Simulation summary

GW (G0W0@HSE06) gives aluminium antimonate in No. 63 (same cell size and shape as AlAsO$_{4}$) a calculated band gap of 4.43 eV.
r2SCAN+SOC gives Sc$_{4}$Au$_{4}$Cu$_{3}$Ag in No. 107 a calculated band gap of 0.00 eV.
evGW0@PBEsol predicts that Li$_{3}$BrI$_{2}$ in No. 139 has a calculated band gap of 6.06 eV.
r2SCAN+rVV10 predicts that MgZn4Se3Te2 in R3m (+2% biaxial strain in the (0001) plane) has a calculated band gap of 1.15 eV.